DFT results

[HSE06, on the structure from r²SCAN+rVV10] sodium trifluoroberyllate (#9): electronic permittivity in HSE06 = 1.65
[HSE06, on the structure from r²SCAN] NaAuC2N2 (#166): electronic permittivity in HSE06 = 3.22
[HSE06, on the structure from r²SCAN+rVV10] Na3PO4 (Pnma): electronic permittivity in HSE06 = 2.11
[HSE06, on the structure from r²SCAN+rVV10] elpasolite Cs2LiYCl6 (Fm-3m): electronic permittivity in HSE06 = 2.82
[HSE06, on the structure from r²SCAN] NaGa(SeO3)2 (Pnma): electronic permittivity in HSE06 = 3.21
[HSE06, on the structure from r²SCAN] GaHgF4 (#2): electronic permittivity in HSE06 = 2.73